Calculated properties

Formula; Symmetry; Theory; Mixing energy relative to LiNb3O8 and LiTa3O8 in the P21/c structure [meV per atom]
Li4Ta7Nb5O32; P1; r2SCAN+rVV10; -0.530